Simulation summary

Calculations on a surface Ga atom (bonded to 3 O, and to O of the adsorbate; 0.1 Å below the adsorbate-free surface's top heavy atom) beside the adsorbed product of the step H2O → OH* + H* (H2O dissociates at a bond to H) on clean β-Ga2O3(010) surface (coverage 0.73 per nm²) with PBEsol ΔSCF on r²SCAN+rVV10 geometries (remark: its lab check passed, but had no case like this; the surface is metastable, as it has a lower form; the product may have lower forms) yield an E_B(Ga 2p3/2) − E_B(substrate Ga 2p3/2) of 0.76 eV.